Computed values

| compound | symmetry | case | theory | remark | result | measured |
|---|---|---|---|---|---|---|
| (001) tetragonal CaBe2N2 surface | #140 | - | r²SCAN | may be polar | surface energy 2.1 J/m² | - |
| monoclinic SnSiO3 | #13 | - | PBEsol | - | net magnetic moment 0.0 μB per atom | - |
| cubic Rh3Ge | #221 | - | r²SCAN+rVV10 | - | formation energy -0.2 eV per atom | - |
| β′-arsenic tritelluride | - | - | HSE06 | - | calculated least direct gap 0.72 eV | As2Te3 (C2/m): band gap 1.0 eV (298 K) |
| monoclinic ordered ZnSn0.5Ge0.5N2 | #7 | - | r²SCAN+rVV10 | - | calculated band gap 1.3 eV | - |
| tetragonal ordered Ba0.5Sr0.5ZrNbGeO | #129 | - | r²SCAN | the magnetic order is undecided | net magnetic moment 0.0 μB per atom | - |
| triclinic Fe4As5Se3 | #1 | - | r²SCAN | - | net magnetic moment 0.0 μB per atom | - |
| (110) monoclinic AgNi2O4 surface | #10 | - | r²SCAN | perhaps lowered by a distortion | surface energy 0.9 J/m² | - |
| triclinic Nd28C2O41 | #2 | neutral Nd vacancy | r²SCAN | 4f moments left out | change of the net moment by a vacancy 1 μB | - |
| tetragonal Sc6Al4N3 | #123 | - | r²SCAN | the magnetic order is undecided | largest atomic moment 0.24 μB; magnetisation 0.03 T; size of the spin polarisation at Fermi level 5 % | - |
| (011) orthorhombic Tm3Pt2Ga9 surface | #71 | - | r²SCAN | - | surface energy 1.2 J/m² | - |
| monoclinic Ca3Cd2O5 | #12 | - | G0W0 with the Bethe-Salpeter equation (from r²SCAN) | - | energy of the lowest direct exciton by G0W0 and the Bethe-Salpeter equation 3.75 eV; calculated binding energy of the exciton that the optical gap counts 0.26 eV | - |
| (011) monoclinic PdPtSi2 surface | #11 | - | RPBE | on (011), nearest to Si | barrier to splitting gaseous H2 in RPBE 0.52 eV; transition-state energy for splitting H2 in RPBE 0.52 eV | - |
| hexagonal Co8Ir15Zn9 | #187 | - | r²SCAN | - | formation energy -0.1 eV per atom | - |
| Ra3GaN3 | P63/m | - | r²SCAN | - | net magnetic moment 0.0 μB per atom | - |
| monoclinic LaMgSiO4F | #15 | - | r²SCAN | - | shear modulus 52 GPa; Young's modulus 138 GPa | - |